formula  space group  case  theory  remark  result  expt.
BaAg₃In  I4mm  -  PBEsol  -  formation energy -0.20 eV per atom  -
Ge₃BiGaTe₆  Cm  neutral vacant Ge site (site 1 of 3), 33-atom cell  HSE06  -  density of states within about 0.4 eV of the Fermi level 0.333 states/eV per atom  -
Mg₁₄YSc  P4/mmm  -  PBEsol  -  density of states within about 0.4 eV of the Fermi level 0.516 states/eV per atom  -
NbWS₃Te  Pm  neutral vacant Nb site, 36-atom cell, from the pure elements  r2SCAN  doubtful: it includes the strain energy of another functional's geometry  formation energy 5.99 eV  -
Ba3Zr2PbO9  P-3m1  Sc substituting for Zr, 1 in 6  HSE06  doubtful: it includes the strain energy of another functional's geometry  substitution energy 3.51 eV  -
strontium zinc tungstate (Sr₂ZnWO₆)  I4/m  -  HISS  -  theoretical widest gap near the Fermi level 5.463 eV; theoretical gap between filled and empty levels 5.463 eV  -
Pd₇SnP₂  Fmmm  -  AM05  doubtful: it includes the strain energy of another functional's geometry  formation energy -0.53 eV per atom  -
BaLaNO(1 0 0) surface  Pca2₁  11.1 Å film  MS1  -  ionization energy 1.92 eV  -
cubic aluminum trifluoride  -  neutral interstitial Al, 64-atom cell  HSE06  -  theoretical widest gap near the Fermi level 5.204 eV; theoretical gap between filled and empty levels 0.000 eV  undoped AlF3 (R-3c): band gap 11.0 eV (approximate value)
Sb₂S₂Te  R3m  sheet, 2 layers  rVV10  -  cleavage energy 0.50 J/m²  -
NbWMo₃  I4mm  -  PBEsol  -  lowest optical phonon at the zone centre (negative if imaginary) 114.8 cm⁻¹  -
K₃YCl₆  R-3  S substitutional on Cl, 1 in 24  DD-PBE0  -  theoretical gap between filled and empty levels 4.569 eV; net spin moment of the cell 1 μB; largest spin moment on one atom 0.524 μB  -
Ge₂Mg₂SeS₂Te  Cm  -  mBJ  -  electron effective mass 0.45 electron masses  -
Ba₄Ge₂O  P2₁/m  Al substitutional on Ge (site 1 of 2), 1 in 8  HSE12s  -  density of states within about 0.4 eV of the Fermi level 0.343 states/eV per atom  -
Mg2IrAl3  R-3m  Ag substituting for Ir, 1 in 8  MS-B86bl  -  density of states within about 0.4 eV of the Fermi level 0.360 states/eV per atom  -
Cd₂ZnSSe₂(11-20) surface  P3m1  4.1 Å film  PBEsol  -  surface energy 0.31 J/m²  -